[mBJ] orthorhombic CsInSeTe (space group Fmmm): mean electron mass = 0.51 electron masses
[PBE+D3(BJ)] monoclinic Hf₃S₄Se₂ (space group Cm), (010) plane strained biaxially by +1%, remaining dimensions unchanged (remark: doubtful): mean electron mass = 0.52 electron masses
[PBE+U] delafossite ScCuO2 (space group R-3m), +0.75% shear strain between [11-20] and [1-100] (remark: doubtful): mean electron mass = 0.67 electron masses
[PBE] ScAlO3 (space group R3c) (remark: doubtful): mean electron mass = 2.83 electron masses
[PBEsol] tetragonal BaO₆PbZr₂ (space group P4/mmm), uniaxially strained by +1.6% along [001] (remark: doubtful): mean electron mass = 0.88 electron masses
[GLLB-SC] WMoS4 (space group P-6m2): mean electron mass = 0.57 electron masses
[mBJ] orthorhombic S₄SnSr₂ (space group Ama2), biaxial ε_∥ = +2.4%, (010) plane: mean electron mass = 0.84 electron masses
[optB88-vdW] orthorhombic ordered Ge₀.₀₆₂₅Si₀.₉₃₇₅ (space group Amm2), biaxial ε_∥ = +0.5%, (010) plane (remark: doubtful): mean electron mass = 0.27 electron masses
[PBE] rhombohedral O₃Y₂ (space group R3̄c): mean electron mass = 0.50 electron masses
[vdW-DF] h-BN (space group P6₃/mmc), biaxial ε_∥ = +1.5%, (0001) plane: mean electron mass = 0.53 electron masses
[PBEsol] hexagonal Ge₃Hf₃N₈ (space group P6̄): mean electron mass = 0.32 electron masses
[PBEsol] MgCdZnO3 (space group Cm), +1% biaxial strain in the (001) plane: mean electron mass = 0.17 electron masses
[PW91] monoclinic ordered Sn₀.₂₅Si₀.₇₅C (space group Cm): mean electron mass = 0.37 electron masses
[PBE+D3] trigonal GaIn₅P₆ (space group P3m1): mean electron mass = 0.05 electron masses
[PBEsol] rhombohedral AlIn₂O₆Y (space group R3), [0001] axis strained by +1.6%, remaining dimensions unchanged: mean electron mass = 0.30 electron masses
[SCAN] ordered InTe₀.₅Se₀.₅, two-dimensional structure, in-plane ε_xx = ε_yy = +2%: mean electron mass = 0.44 electron masses